DFT results

Within r2SCAN+rVV10, brannerite-type MgO₆V₂ is found to have a root-mean-square displacement of oxygen atoms along a at 298 K of 0.104 Å, an rms displacement of O along the b axis at 298 K of 0.095 Å and a u_rms of O along c at 298 K of 0.110 Å.
Mn₂Nb₂O₉Zn₂ (space group P3̄c1, No. 165) was studied in r2SCAN+U, where its u_rms of O along c at 298 K equals 0.097 Å and its √⟨u_⊥c²⟩ of O at 298 K equals 0.082 Å.
Within r2SCAN meta-GGA, NaO₈S₂Y (space group P2₁/m, No. 11) is found to have a root-mean-square displacement of sodium atoms along a at 298 K of 0.142 Å, an rms displacement of Na along the b axis at 298 K of 0.102 Å, a u_rms of Na along c at 298 K of 0.176 Å, a root-mean-square displacement of yttrium atoms along a at 298 K of 0.085 Å, an rms displacement of Y along the b axis at 298 K of 0.079 Å and a u_rms of Y along c at 298 K of 0.091 Å.
Ba2Co(SeO3)2Cl2 (space group Pnnm) was studied in r2SCAN+U, where its root-mean-square displacement of selenium atoms along a at 298 K equals 0.100 Å, its rms displacement of Se along the b axis at 298 K equals 0.094 Å, its u_rms of Se along c at 298 K equals 0.085 Å, its root-mean-square displacement of chlorine atoms along a at 298 K equals 0.119 Å, its rms displacement of Cl along the b axis at 298 K equals 0.132 Å and its u_rms of Cl along c at 298 K equals 0.122 Å.
Within r2SCAN+U, Fe₂O₁₂S₃ (space group R3̄, No. 148) is found to have a u_rms of Fe along c at 298 K of 0.079 Å, a √⟨u_⊥c²⟩ of Fe at 298 K of 0.078 Å, a u_rms of S along c at 298 K of 0.081 Å, a √⟨u_⊥c²⟩ of S at 298 K of 0.076 Å, a u_rms of O along c at 298 K of 0.120 Å and a √⟨u_⊥c²⟩ of O at 298 K of 0.111 Å.
Within r2SCAN meta-GGA, Hf₅N₆Sc (space group C2/m, No. 12) is found to have a root-mean-square displacement of scandium atoms along a at 298 K of 0.057 Å, an rms displacement of Sc along the b axis at 298 K of 0.057 Å, a u_rms of Sc along c at 298 K of 0.056 Å, a root-mean-square displacement of hafnium atoms along a at 298 K of 0.053 Å, an rms displacement of Hf along the b axis at 298 K of 0.052 Å and a u_rms of Hf along c at 298 K of 0.052 Å.
Within r2SCAN+rVV10, BiPo₂Tl (space group R3̄m, No. 166) is found to have a u_rms of Tl along c at 298 K of 0.150 Å, a √⟨u_⊥c²⟩ of Tl at 298 K of 0.158 Å, a u_rms of Bi along c at 298 K of 0.143 Å, a √⟨u_⊥c²⟩ of Bi at 298 K of 0.120 Å, a u_rms of Po along c at 298 K of 0.117 Å and a √⟨u_⊥c²⟩ of Po at 298 K of 0.109 Å.
Ba₂HfO₂S₂ (space group I4/mmm, No. 139) was studied in r2SCAN meta-GGA, where its u_rms of Ba along c at 298 K equals 0.100 Å, its √⟨u_⊥c²⟩ of Ba at 298 K equals 0.080 Å, its u_rms of Hf along c at 298 K equals 0.071 Å, its √⟨u_⊥c²⟩ of Hf at 298 K equals 0.076 Å, its u_rms of O along c at 298 K equals 0.098 Å and its √⟨u_⊥c²⟩ of O at 298 K equals 0.088 Å.
Zn2AlCr3S8 (space group R-3m) was studied in r2SCAN meta-GGA, where its u_rms of Zn along c at 298 K equals 0.088 Å, its √⟨u_⊥c²⟩ of Zn at 298 K equals 0.088 Å, its u_rms of Al along c at 298 K equals 0.078 Å, its √⟨u_⊥c²⟩ of Al at 298 K equals 0.086 Å, its u_rms of Cr along c at 298 K equals 0.072 Å and its √⟨u_⊥c²⟩ of Cr at 298 K equals 0.072 Å.
ordered Hf₀.₂₅Ti₀.₇₅N (space group Cmmm, No. 65) was studied in r2SCAN meta-GGA, where its root-mean-square displacement of hafnium atoms along a at 298 K equals 0.050 Å, its rms displacement of Hf along the b axis at 298 K equals 0.054 Å, its u_rms of Hf along c at 298 K equals 0.046 Å, its root-mean-square displacement of titanium atoms along a at 298 K equals 0.062 Å, its rms displacement of Ti along the b axis at 298 K equals 0.063 Å and its u_rms of Ti along c at 298 K equals 0.063 Å.
Sr3ZnON2 (space group P4/mmm) was studied in r2SCAN meta-GGA, where its u_rms of Sr along c at 298 K equals 0.081 Å, its √⟨u_⊥c²⟩ of Sr at 298 K equals 0.085 Å, its u_rms of Zn along c at 298 K equals 0.079 Å, its √⟨u_⊥c²⟩ of Zn at 298 K equals 0.091 Å, its u_rms of O along c at 298 K equals 0.084 Å and its √⟨u_⊥c²⟩ of O at 298 K equals 0.109 Å.
Within r2SCAN meta-GGA, BaFGaO₄Sr₂ (space group I4/mcm, No. 140) is found to have a u_rms of O along c at 298 K of 0.085 Å, a √⟨u_⊥c²⟩ of O at 298 K of 0.099 Å, a u_rms of F along c at 298 K of 0.111 Å and a √⟨u_⊥c²⟩ of F at 298 K of 0.090 Å.